Simulation summary

tetragonal TiSi2C3 (I-4m2) by PET-OMat-S (machine-learned potential) => Voigt–Reuss–Hill shear modulus 70.41 GPa, modulus of elasticity (Hill average) 187.3 GPa, stiffness matrix element C11 380.3 GPa, stiffness matrix element C12 39.59 GPa, stiffness matrix element C13 125.8 GPa, stiffness matrix element C33 312.2 GPa
rhombohedral GaBiO3 (R-3) by SevenNet-0+D3(BJ) (machine-learned potential) (remark: doubtful: it relaxed to a cell whose proportions differ from the given one's by over 8%) => Voigt–Reuss–Hill shear modulus 35.00 GPa, modulus of elasticity (Hill average) 93.46 GPa, stiffness matrix element C11 206.0 GPa, stiffness matrix element C12 111.3 GPa, stiffness matrix element C13 85.35 GPa, stiffness matrix element C33 74.24 GPa
tetragonal Al4PAs2Sb (I-42m) by PET-OMAD-S (machine-learned potential) => Voigt–Reuss–Hill shear modulus 36.05 GPa, modulus of elasticity (Hill average) 91.43 GPa, stiffness matrix element C11 98.18 GPa, stiffness matrix element C12 48.84 GPa, stiffness matrix element C13 50.00 GPa, stiffness matrix element C33 97.73 GPa
monoclinic NiPtRu2Si4 (Pm) by PET-OMat-S (machine-learned potential) => Voigt–Reuss–Hill shear modulus 88.25 GPa, modulus of elasticity (Hill average) 228.7 GPa
tetragonal SnHfS4 (I41/a) by PET-OMat-S (machine-learned potential) => Voigt–Reuss–Hill shear modulus 23.60 GPa, modulus of elasticity (Hill average) 64.96 GPa, relative energy E_rel (reference: R-3m structure) -162.2 meV atom⁻¹
orthorhombic GaIn7P4As4 (Pmm2) by PET-MAD-S 1.6 (machine-learned potential) => Voigt–Reuss–Hill shear modulus 29.44 GPa, modulus of elasticity (Hill average) 76.08 GPa
gold(I) oxide in the cuprite structure by r²SCAN => Voigt–Reuss–Hill shear modulus 4.97 GPa, modulus of elasticity (Hill average) 14.70 GPa, stiffness matrix element C11 119.6 GPa, stiffness matrix element C12 111.5 GPa, stiffness matrix element C44 5.73 GPa
hexagonal diamond silicon by Tersoff (force field) => Voigt–Reuss–Hill shear modulus 51.96 GPa, modulus of elasticity (Hill average) 132.4 GPa, stiffness matrix element C11 172.3 GPa, stiffness matrix element C12 69.27 GPa, stiffness matrix element C13 51.79 GPa, stiffness matrix element C33 189.8 GPa; vs expt.: Si (Fd-3m): shear modulus = 65 GPa (single crystal, approximate), Young's modulus = 179 GPa
Li3Co2AuO6 (C2/m) by SevenNet-0 (machine-learned potential) (remark: doubtful: it relaxed to a cell whose proportions differ from the given one's by over 8%) => Voigt–Reuss–Hill shear modulus 35.23 GPa, modulus of elasticity (Hill average) 92.02 GPa
cubic Si4Ge3C (P-43m) by GGA-PBEsol => Voigt–Reuss–Hill shear modulus 61.32 GPa, modulus of elasticity (Hill average) 151.4 GPa, stiffness matrix element C11 156.1 GPa, stiffness matrix element C12 64.56 GPa, stiffness matrix element C44 74.58 GPa
rhombohedral AlInO3 (R3c) by GGA-PBE => Voigt–Reuss–Hill shear modulus 94.09 GPa, modulus of elasticity (Hill average) 237.8 GPa, stiffness matrix element C11 350.9 GPa, stiffness matrix element C12 143.4 GPa, stiffness matrix element C13 81.40 GPa
orthorhombic VTiGe4 (F222) by PET-OMAD-S (machine-learned potential) => Voigt–Reuss–Hill shear modulus 92.13 GPa, modulus of elasticity (Hill average) 222.7 GPa
rock-salt potassium hydride by GGA-PBE => Voigt–Reuss–Hill shear modulus 10.74 GPa, modulus of elasticity (Hill average) 25.75 GPa, stiffness matrix element C11 29.77 GPa, stiffness matrix element C12 6.49 GPa, stiffness matrix element C44 10.18 GPa
monoclinic Al8PAs7 (Pm) by PET-OMAD-S (machine-learned potential) => Voigt–Reuss–Hill shear modulus 36.93 GPa, modulus of elasticity (Hill average) 94.07 GPa, VRH Poisson's ratio 0.274, Vickers hardness HV from an empirical formula 5.577 GPa, speed of sound (longitudinal, polycrystalline) 5.780 km/s, S-wave velocity of the polycrystalline material 3.227 km/s
trigonal Cr2AgK3O8 (P-3m1) by PET-OMat-S+D3(BJ) (machine-learned potential) => Voigt–Reuss–Hill shear modulus 12.37 GPa, modulus of elasticity (Hill average) 33.28 GPa, stiffness matrix element C11 54.85 GPa, stiffness matrix element C12 28.71 GPa, stiffness matrix element C13 19.93 GPa, stiffness matrix element C33 76.36 GPa
cubic IrNi (Fd-3m) by MACE-MPA-0 (machine-learned potential) => Voigt–Reuss–Hill shear modulus 135.5 GPa, modulus of elasticity (Hill average) 351.9 GPa, Γ-point frequency of the computational cell's topmost phonon branch 217.4 cm⁻¹, energy relative to the P4/mmm ordering -8.107 meV atom⁻¹, VRH Poisson's ratio 0.298, speed of sound (longitudinal, polycrystalline) 5.425 km/s
rhombohedral ZnMgSe2 (R-3m) by vdW-DF-cx => Voigt–Reuss–Hill shear modulus 36.49 GPa, modulus of elasticity (Hill average) 93.55 GPa, stiffness matrix element C11 126.1 GPa, stiffness matrix element C12 48.96 GPa, stiffness matrix element C13 40.38 GPa
tetragonal AgInO (P4/mmm) by MACE-MPA-0 (machine-learned potential) => Voigt–Reuss–Hill shear modulus 6.69 GPa, modulus of elasticity (Hill average) 19.53 GPa, stiffness matrix element C11 94.60 GPa, stiffness matrix element C12 75.34 GPa, stiffness matrix element C13 67.61 GPa, stiffness matrix element C33 143.6 GPa
orthorhombic Mo2Nb (Fmmm) by PET-MAD-S 1.6 (machine-learned potential) => Voigt–Reuss–Hill shear modulus 76.96 GPa, modulus of elasticity (Hill average) 199.0 GPa, VRH Poisson's ratio 0.293, speed of sound (longitudinal, polycrystalline) 5.238 km/s, S-wave velocity of the polycrystalline material 2.833 km/s, Debye characteristic temperature from elastic data 370.2 K
cubic tetramanganese nitride (Mn4N) (Pm-3m) by r2SCAN+rVV10 (remark: doubtful) => Voigt–Reuss–Hill shear modulus 58.03 GPa, modulus of elasticity (Hill average) 148.5 GPa, stiffness matrix element C11 167.2 GPa, stiffness matrix element C12 84.64 GPa, stiffness matrix element C44 72.92 GPa, VRH Poisson's ratio 0.279
Nb6AlSiC4 (P-6m2) by PET-MAD-S 1.6 (machine-learned potential) => Voigt–Reuss–Hill shear modulus 112.3 GPa, modulus of elasticity (Hill average) 284.1 GPa, stiffness matrix element C11 316.1 GPa, stiffness matrix element C12 112.2 GPa, stiffness matrix element C13 164.8 GPa, stiffness matrix element C33 302.0 GPa
tetragonal PbZrBa2O6 (P4/mmm) by SevenNet-l3i5 (machine-learned potential) => Voigt–Reuss–Hill shear modulus 73.28 GPa, modulus of elasticity (Hill average) 184.2 GPa, VRH Poisson's ratio 0.257, speed of sound (longitudinal, polycrystalline) 5.663 km/s, S-wave velocity of the polycrystalline material 3.240 km/s, Debye characteristic temperature from elastic data 426.1 K
tetragonal AlTiSb2 (P-4m2) by SevenNet-l3i5 (machine-learned potential) => Voigt–Reuss–Hill shear modulus 9.24 GPa, modulus of elasticity (Hill average) 26.05 GPa, stiffness matrix element C11 55.32 GPa, stiffness matrix element C12 36.90 GPa, stiffness matrix element C13 49.15 GPa, stiffness matrix element C33 70.67 GPa
hexagonal FeMnGe2 (P6/mmm) by PET-OMat-S (machine-learned potential) => Voigt–Reuss–Hill shear modulus 82.94 GPa, modulus of elasticity (Hill average) 205.4 GPa, stiffness matrix element C11 257.0 GPa, stiffness matrix element C12 95.69 GPa, stiffness matrix element C13 54.80 GPa, stiffness matrix element C33 255.4 GPa
Hg2SSe (P3m1) by Stillinger-Weber (force field) => Voigt–Reuss–Hill shear modulus 21.30 GPa, modulus of elasticity (Hill average) 57.09 GPa, stiffness matrix element C11 89.77 GPa, stiffness matrix element C12 46.86 GPa, stiffness matrix element C13 42.14 GPa, stiffness matrix element C33 93.58 GPa
In4P3Sb (P3m1), on the lattice of In4As3Sb by GGA-PBE => Voigt–Reuss–Hill shear modulus 23.38 GPa, modulus of elasticity (Hill average) 56.87 GPa, stiffness matrix element C11 65.15 GPa, stiffness matrix element C12 21.31 GPa, stiffness matrix element C13 12.30 GPa, stiffness matrix element C33 78.77 GPa
rhombohedral lithium aluminum telluride (LiAlTe2) (R-3m) by SevenNet-l3i5 (machine-learned potential) => Voigt–Reuss–Hill shear modulus 17.68 GPa, modulus of elasticity (Hill average) 45.64 GPa, stiffness matrix element C11 66.75 GPa, stiffness matrix element C12 25.89 GPa, stiffness matrix element C13 20.42 GPa, stiffness matrix element C33 61.35 GPa
tetragonal Al2Ru (I4/mmm) by GGA-PBE => Voigt–Reuss–Hill shear modulus 122.1 GPa, modulus of elasticity (Hill average) 294.3 GPa, stiffness matrix element C11 286.0 GPa, stiffness matrix element C12 107.7 GPa, stiffness matrix element C13 108.4 GPa, stiffness matrix element C33 276.1 GPa
CuAu-ordered GaAlN2 by DFT-LDA => Voigt–Reuss–Hill shear modulus 116.6 GPa, modulus of elasticity (Hill average) 294.5 GPa, stiffness matrix element C11 403.2 GPa, stiffness matrix element C12 56.51 GPa, stiffness matrix element C13 162.8 GPa
tetragonal NbZrBa2O6 (P4/mmm) by MACE-MPA-0 (machine-learned potential) => Voigt–Reuss–Hill shear modulus 76.98 GPa, modulus of elasticity (Hill average) 197.5 GPa, VRH Poisson's ratio 0.283, speed of sound (longitudinal, polycrystalline) 6.403 km/s, S-wave velocity of the polycrystalline material 3.525 km/s, Debye characteristic temperature from elastic data 475.7 K
trigonal TiMg4SiO8 (P3m1) by PET-OMat-S (machine-learned potential) => Voigt–Reuss–Hill shear modulus 49.84 GPa, modulus of elasticity (Hill average) 129.2 GPa, stiffness matrix element C11 144.1 GPa, stiffness matrix element C12 75.63 GPa, stiffness matrix element C13 61.04 GPa, stiffness matrix element C33 299.7 GPa
triclinic Au4Co (P-1) by EAM (force field) => Voigt–Reuss–Hill shear modulus 36.36 GPa, modulus of elasticity (Hill average) 102.1 GPa, Γ-point frequency of the computational cell's topmost phonon branch 153.4 cm⁻¹, VRH Poisson's ratio 0.405, speed of sound (longitudinal, polycrystalline) 3.567 km/s, S-wave velocity of the polycrystalline material 1.429 km/s